Simulation summary

* second intermediate (INT2) in Si-N bond cleavage by HF₂⁻(aq) in silicon nitride represented by the cluster Si(NH₂)₂(OH)-N(SiH₃)₂, 3 further explicit waters, etchant at 1 mol/L, associative path; at this point: adduct: B3LYP-D4/C-PCM Si-N distance (bond to the leaving group) 1.778 Å, Si-F distance (new bond) 1.725 Å, angle between the new bond and the bond to the leaving group 95 degrees
* isolated neutral Mo–Mo diatomic system, lowest electronic state found, classical scattering by the repulsive part of the potential, by centre-of-mass energy: scalar-relativistic MP2 (remark: not checked against measurements; less sure, as one determinant describes the pair poorly; far from CCSD(T), as second order isn't enough) momentum-transfer cross section (at 100 eV) 4.32 Å², momentum-transfer cross section (at 300 eV) 2.96 Å², momentum-transfer cross section (at 1000 eV) 1.74 Å², momentum-transfer cross section (at 3000 eV) 0.918 Å²
* rutile cell of 8 TiO₂ formula units in which tin replaces 6 of the titanium atoms, one quasi-random cell, stress-free, space group Cm, the ideal rutile cell's axes a ≤ b: r2SCAN+rVV10 (remark: not checked against measurements) lattice constant a 4.709 Å, lattice constant b 4.709 Å, lattice constant c 3.144 Å, volume per formula unit 34.85 Å³
* a-Hf₂Si₂O₅N₂, reaction Si-N + H2O → Si-OH + H-N of one molecule with one Si-N bond, at one 1.7 Å bond picked as typical, with the attacked Si bonded to 2 O and 2 N, and the leaving N to 3 Si at angles of 122° and 123° to the bond: r2SCAN on r2SCAN+rVV10 geometries (remark: not checked against measurements; a learned potential made the glass; other bonds change too; the search is unsure in glasses with a metal) energy of the molecule beside the bond before it reacts (relative to the free gas and the empty glass) -1.28 eV